DFT results

compound & system & theory & remark & result \\
\hline
amorphous In-Ga-Zn-O (In:Ga:Zn = 5:1:3) & O atom (bonded to 2 In and 2 Zn; to 3 In and 2 Zn without the defect; 3.25 Å from the defect) at interstitial H (charge +1; as a hydroxyl; nearest metals Ga at 2.3 Å, In at 2.5 Å, Ga at 2.8 Å, In at 2.9 Å and Zn at 3.0 Å) & r2SCAN meta-GGA & such values missed their lab check; a learned potential made the glass; includes a lasting rearrangement of the glass; the sign means little, as η is near 1 & C_Q(¹⁷O) -1.83 MHz; EFG asymmetry parameter η 0.92 \\
amorphous In-Ga-Zn oxide (In:Ga:Zn = 1:2:1) & O atom (bonded to 2 Ga and 1 Zn; 3.76 Å from the defect) at an O vacancy with one H 3.9 Å away (charge -1; as H on metal; the missing O was bonded to 2 Ga and 1 Zn; the metals nearest to the vacant site are Ga at 1.3 Å, Ga at 2.1 Å, In at 2.1 Å, Ga at 3.3 Å and Ga at 3.4 Å) & r2SCAN meta-GGA & such values missed their lab check; a learned potential made the glass; metals trap two of the electrons, and in HSE06 such forms are almost never as stable as charge +1 & C_Q(¹⁷O) 4.93 MHz; EFG asymmetry parameter η 0.65 \\
amorphous InGaO_x (In/Ga = 1/2) & O atom (bonded to 1 In and 2 Ga; 2.09 Å from the defect) at an O vacancy holding two H (charge +2; as one H on metal and a hydroxyl; the missing O was bonded to 2 In and 1 Ga; nearest metals Ga at 1.9 Å, In at 2.7 Å, Ga at 3.0 Å, Ga at 3.2 Å and In at 3.4 Å) & HSE06 on r2SCAN geometries & such values missed their lab check; a learned potential made the glass & C_Q(¹⁷O) 5.46 MHz \\
amorphous InZnO_x (In/Zn = 5/1) & O atom (bonded to 2 In and 2 Zn; 3.72 Å from the defect) at an O vacancy holding one H (charge -1; as H on metal; the missing O was bonded to 3 In; nearest metals In at 1.9 Å, In at 2.0 Å, In at 3.4 Å, In at 3.5 Å and Zn at 3.5 Å) & LAK on r2SCAN geometries & such values missed their lab check; a learned potential made the glass; it may ionize in a larger cell; metals trap two of the electrons, and in HSE06 such forms are almost never as stable as charge +1 & C_Q(¹⁷O) 3.42 MHz \\
amorphous In-Ga-Zn-O (In:Ga:Zn = 2:3:1) & O atom (bonded to 3 Ga at 1.88 to 1.89 Å), defect-free, melt-quenched sample 3 & LAK on r2SCAN geometries & such values missed their lab check; a learned potential made the glass & C_Q(¹⁷O) 5.26 MHz \\
amorphous InGaO_x (In/Ga = 1/1) & O atom (bonded to 1 In and 2 Ga at 1.80 to 2.18 Å), defect-free, melt-quenched sample 6 & LAK on r2SCAN geometries & such values missed their lab check; a learned potential made the glass & C_Q(¹⁷O) 4.88 MHz \\
a-InGaZnO₄ & O atom (bonded to 1 In, 2 Ga and 1 Zn; 2.59 Å from the defect) at an O vacancy holding one H (charge -1; as H on metal; the missing O was bonded to 2 Ga and 1 Zn; nearest metals Ga at 1.5 Å, Ga at 1.5 Å, Zn at 2.0 Å, Zn at 3.8 Å and In at 3.8 Å) & r2SCAN meta-GGA & such values missed their lab check; a learned potential made the glass; metals trap two of the electrons, and in HSE06 such forms are almost never as stable as charge +1 & C_Q(¹⁷O) 3.87 MHz; EFG asymmetry parameter η 0.89 \\
amorphous In-Ga-Zn-O (In:Ga:Zn = 5:1:6) & O atom (bonded to 2 In and 2 Zn; to 3 In and 1 Zn without the defect; 3.18 Å from the defect) at an O vacancy holding one H (charge -1; as H on metal; the missing O was bonded to 4 Zn; nearest metals Zn at 1.8 Å, Zn at 1.9 Å, Zn at 2.1 Å, Zn at 2.1 Å and Ga at 3.5 Å) & LAK on r2SCAN geometries & such values missed their lab check; a learned potential made the glass; it may ionize in a larger cell; metals trap two of the electrons, and in HSE06 such forms are almost never as stable as charge +1 & C_Q(¹⁷O) -2.47 MHz \\
amorphous InGaO_x (In/Ga = 1/5) & O atom (bonded to 1 In and 2 Ga; 3.16 Å from the defect) at an O vacancy holding one H (charge -1; as H on metal; the missing O was bonded to 1 In and 2 Ga; nearest metals Ga at 1.4 Å, Ga at 1.6 Å, In at 2.4 Å, Ga at 2.9 Å and Ga at 3.4 Å) & HSE06 on r2SCAN geometries & such values missed their lab check; a learned potential made the glass; metals trap two of the electrons, and in HSE06 such forms are almost never as stable as charge +1 & C_Q(¹⁷O) 5.85 MHz \\
amorphous Ga-Zn oxide (Ga:Zn = 1:5) & O atom (bonded to 1 Ga and 3 Zn at 1.82 to 2.10 Å), defect-free, quenched sample 5 & LAK on r2SCAN geometries & such values missed their lab check; a learned potential made the glass & C_Q(¹⁷O) 3.46 MHz \\
amorphous GaZnO_x (Ga/Zn = 5/1) & O atom (bonded to 3 Ga at 1.84 to 1.99 Å) (the lower in coupling of 2 such), defect-free, melt-quenched sample 5 & r2SCAN with semicore states & such values missed their lab check; a learned potential made the glass & C_Q(¹⁷O) 3.82 MHz \\
amorphous GaZnO_x (Ga/Zn = 1/2) & O atom (bonded to 2 Ga and 1 Zn; to 2 Ga and 2 Zn without the defect; 1.80 Å from the defect) at an O vacancy holding two H (charge +2; as one H on metal and a hydroxyl; the missing O was bonded to 4 Zn; nearest metals Zn at 1.8 Å, Zn at 1.9 Å, Zn at 2.1 Å, Zn at 2.4 Å and Zn at 3.4 Å) & LAK on r2SCAN geometries & such values missed their lab check; a learned potential made the glass & C_Q(¹⁷O) -4.30 MHz \\
amorphous In-Ga-Zn oxide (In:Ga:Zn = 3:1:2) & O atom (neighbours Zn at 1.97 Å (which has 4 O), In at 2.09 Å (6 O), In at 2.22 Å (4 O), In at 2.33 Å (6 O); 3.73 Å from the defect) at an O vacancy holding one H (charge -1; as H on metal; the missing O was bonded to 3 In and 1 Ga; nearest metals In at 2.0 Å, Ga at 2.1 Å, In at 2.2 Å, In at 2.2 Å and Zn at 3.3 Å) & LAK on r2SCAN geometries & such values missed their lab check; a learned potential made the glass; it may ionize in a larger cell; metals trap two of the electrons, and in HSE06 such forms are almost never as stable as charge +1 & C_Q(¹⁷O) 2.67 MHz; EFG asymmetry parameter η 0.55 \\
amorphous InZnO_x (In/Zn = 1/1) & O atom (bonded to 1 In and 3 Zn; 2.90 Å from the defect) at an O vacancy (charge +2; the missing O was bonded to 1 In and 2 Zn; nearest metals Zn at 2.1 Å, Zn at 2.1 Å, In at 2.5 Å, In at 3.4 Å and Zn at 3.5 Å) & LAK on r2SCAN geometries & such values missed their lab check; a learned potential made the glass & C_Q(¹⁷O) -2.23 MHz \\
amorphous In-Ga-Zn oxide (In:Ga:Zn = 2:1:3) & O atom (bonded to 2 In and 1 Zn at 1.98 to 2.15 Å), defect-free, quenched sample 4 & LAK on r2SCAN geometries & such values missed their lab check; a learned potential made the glass & C_Q(¹⁷O) -3.40 MHz \\
amorphous In-Ga-Zn-O (In:Ga:Zn = 3:1:1) & O atom (bonded to 1 In, 1 Ga and 1 Zn; 3.79 Å from the defect) at an O vacancy with one H 2.8 Å away (charge -1; as H on metal; the missing O was bonded to 3 In; the metals nearest to the vacant site are In at 1.6 Å, In at 1.8 Å, In at 2.3 Å, In at 3.2 Å and Ga at 3.6 Å) & HSE06 on r2SCAN geometries & such values missed their lab check; a learned potential made the glass; it may ionize in a larger cell; metals trap two of the electrons, and in HSE06 such forms are almost never as stable as charge +1 & C_Q(¹⁷O) 4.37 MHz \\
amorphous GaZnO_x (Ga/Zn = 2/1) & O atom (bonded to 3 Ga at 1.85 to 1.97 Å) (the higher in coupling of 2 such), defect-free, melt-quenched sample 3 & r2SCAN with semicore states & such values missed their lab check; a learned potential made the glass & C_Q(¹⁷O) 5.36 MHz \\
amorphous In-Ga-Zn oxide (In:Ga:Zn = 10:1:1) & O atom (bonded to 3 In and 1 Ga; 3.76 Å from the defect) at an O vacancy (charge 0; the missing O was bonded to 4 In; nearest metals In at 1.4 Å, In at 2.1 Å, In at 2.2 Å, In at 2.5 Å and In at 3.8 Å) & HSE06 on r2SCAN geometries & such values missed their lab check; a learned potential made the glass; it may ionize in a larger cell & C_Q(¹⁷O) -2.16 MHz \\
amorphous In-Ga-Zn-O (In:Ga:Zn = 1:4:1) & O atom (bonded to 3 Ga; 3.38 Å from the defect) at interstitial H (charge +1; as a hydroxyl; nearest metals Ga at 2.3 Å, Ga at 2.6 Å, In at 2.7 Å, Zn at 3.0 Å and Ga at 3.2 Å) & LAK on r2SCAN geometries & such values missed their lab check; a learned potential made the glass & C_Q(¹⁷O) 5.70 MHz \\
amorphous In-Ga-Zn oxide (In:Ga:Zn = 1:3:6) & O atom (bonded to 2 In, 1 Ga and 1 Zn; 3.85 Å from the defect) at interstitial H (charge -1; as H on metal; nearest metals Zn at 1.6 Å, Zn at 1.8 Å, Ga at 2.5 Å, Zn at 3.1 Å and In at 3.2 Å) & r2SCAN meta-GGA & such values missed their lab check; a learned potential made the glass; usually not the lowest form at this charge & C_Q(¹⁷O) 2.49 MHz; EFG asymmetry parameter η 0.22 \\
amorphous In-Zn oxide (In:Zn = 1:2) & O atom (bonded to 2 In and 2 Zn; 1.93 Å from the defect) at interstitial H (charge +1; as a hydroxyl; nearest metals Zn at 2.3 Å, Zn at 2.5 Å, In at 2.7 Å, In at 2.7 Å and In at 2.7 Å) & r2SCAN meta-GGA & such values missed their lab check; a learned potential made the glass & C_Q(¹⁷O) 2.08 MHz; EFG asymmetry parameter η 0.36 \\
amorphous InZnO_x (In/Zn = 2/1) & O atom (bonded to 1 In and 3 Zn; 3.42 Å from the defect) at an O vacancy holding one H (charge +1; as H on metal; the missing O was bonded to 3 In; nearest metals In at 1.7 Å, In at 2.0 Å, In at 3.3 Å, Zn at 3.5 Å and In at 3.6 Å) & HSE06 on r2SCAN geometries & such values missed their lab check; a learned potential made the glass; includes a lasting rearrangement of the glass & C_Q(¹⁷O) -2.74 MHz \\
amorphous In-Ga-Zn oxide (In:Ga:Zn = 2:1:2) & O atom (bonded to 2 In and 2 Zn; to 2 In and 1 Zn without the defect; 3.36 Å from the defect) at interstitial H (charge -1; as a hydroxyl; nearest metals In at 2.7 Å, Zn at 2.7 Å, Zn at 2.7 Å, Ga at 2.9 Å and Zn at 3.0 Å) & LAK on r2SCAN geometries & such values missed their lab check; a learned potential made the glass; metals trap two of the electrons, and in HSE06 such forms are almost never as stable as charge +1; includes a lasting rearrangement of the glass & C_Q(¹⁷O) 2.69 MHz \\
amorphous InGaO_x (In/Ga = 3/1) & O atom (bonded to 3 In and 1 Ga; 3.60 Å from the defect) at an O vacancy holding two H (charge 0; as two H on metals; the missing O was bonded to 3 In and 1 Ga; nearest metals Ga at 2.1 Å, In at 2.2 Å, In at 2.2 Å, In at 2.3 Å and In at 3.6 Å) & r2SCAN meta-GGA & such values missed their lab check; a learned potential made the glass & C_Q(¹⁷O) -3.07 MHz; EFG asymmetry parameter η 0.61 \\
amorphous In-Ga-Zn-O (In:Ga:Zn = 1:3:2) & O atom (bonded to 2 Ga and 1 Zn; 3.31 Å from the defect) at an O vacancy with one H 2.1 Å away (charge -1; as H on metal; the missing O was bonded to 1 In, 1 Ga and 1 Zn; the metals nearest to the vacant site are Zn at 1.5 Å, Ga at 1.6 Å, In at 2.4 Å, Ga at 3.1 Å and Zn at 3.3 Å) & HSE06 on r2SCAN geometries & such values missed their lab check; a learned potential made the glass; the structure isn't a minimum in HSE06; metals trap two of the electrons, and in HSE06 such forms are almost never as stable as charge +1 & C_Q(¹⁷O) 5.36 MHz \\
amorphous In-Zn oxide (In:Zn = 1:3) & O atom (bonded to 4 Zn; 3.05 Å from the defect) at an O vacancy (charge 0; the missing O was bonded to 1 In and 3 Zn; nearest metals Zn at 1.5 Å, Zn at 1.5 Å, In at 2.1 Å, Zn at 2.5 Å and Zn at 3.0 Å) & HSE06 on r2SCAN geometries & such values missed their lab check; a learned potential made the glass; it may ionize in a larger cell & C_Q(¹⁷O) -2.41 MHz \\
amorphous In-Ga-Zn-O (In:Ga:Zn = 3:2:1) & O atom (bonded to 2 Ga and 1 Zn; to 1 In, 2 Ga and 1 Zn without the defect; 2.57 Å from the defect) at interstitial H (charge -1; as a hydroxyl; nearest metals Zn at 2.4 Å, Ga at 2.4 Å, Ga at 2.5 Å, Ga at 2.7 Å and In at 2.9 Å) & HSE06 on r2SCAN geometries & such values missed their lab check; a learned potential made the glass; metals trap two of the electrons, and in HSE06 such forms are almost never as stable as charge +1; includes a lasting rearrangement of the glass & C_Q(¹⁷O) 4.33 MHz \\
amorphous InGaO_x (In/Ga = 2/1) & O atom (bonded to 3 In and 1 Ga; 3.44 Å from the defect) at interstitial H (charge -1; as H on metal; nearest metals In at 2.0 Å, In at 2.0 Å, Ga at 3.0 Å, Ga at 3.2 Å and In at 3.5 Å) & HSE06 on r2SCAN geometries & such values missed their lab check; a learned potential made the glass; usually not the lowest form at this charge; includes a lasting rearrangement of the glass & C_Q(¹⁷O) -3.81 MHz \\
amorphous In-Ga-Zn oxide (In:Ga:Zn = 2:1:1) & O atom (bonded to 4 In; 3.38 Å from the defect) at interstitial H (charge +1; as a hydroxyl; nearest metals Zn at 2.5 Å, In at 2.5 Å, Ga at 2.7 Å, In at 2.7 Å and In at 2.9 Å) & LAK on r2SCAN geometries & such values missed their lab check; a learned potential made the glass; includes a lasting rearrangement of the glass & C_Q(¹⁷O) -2.20 MHz \\
amorphous InZnO_x (In/Zn = 1/5) & O atom (bonded to 4 Zn; 2.90 Å from the defect) at an O vacancy holding two H (charge +2; as one H on metal and a hydroxyl; the missing O was bonded to 4 Zn; nearest metals Zn at 1.9 Å, Zn at 2.0 Å, Zn at 2.2 Å, Zn at 2.4 Å and Zn at 2.7 Å) & HSE06 on r2SCAN geometries & such values missed their lab check; a learned potential made the glass & C_Q(¹⁷O) 0.73 MHz \\
amorphous Ga-Zn oxide (Ga:Zn = 1:1) & O atom (bonded to 1 Ga and 3 Zn at 1.92 to 2.09 Å), defect-free, quenched sample 5 & LAK on r2SCAN geometries & such values missed their lab check; a learned potential made the glass & C_Q(¹⁷O) -2.42 MHz \\